First-principles data

Calculations on the reaction HfBr4* + H* → HfBr3* + HBr* on Si-terminated HfSi(210) (axes b < c < a) with rev-vdW-DF2 (remark: the saddle is only one stage's, and another may be higher; DFT didn't follow the whole path) yield a TS Hf···Br distance (bond cleavage) of 2.57 angstrom, a d(Br–H) at the transition state for the incipient bond of 2.54 angstrom, a ν‡ (magnitude of the imaginary frequency, fixed slab) of 139 cm-1, a net Bader charge of the adsorbate at the transition state of -0.20 e and a zero-point energy correction to the forward activation energy of -0.01 eV.